Calculated properties

| Compound | Symmetry | Method | Result |
|---|---|---|---|
| Zn₃Ni₇ | C2/m | r2SCAN | average Bader charge of Ni -0.12 e; average Bader charge of Zn 0.28 e |
| beta-Pd₃Mg | - | r2SCAN | average Bader charge of Mg 1.62 e; average Bader charge of Pd -0.54 e |